Simulation summary

[r²SCAN] AcGaF6(11-20) surface (R-3m), 7.1 Å film: conduction band minimum below the vacuum level = 2.43 eV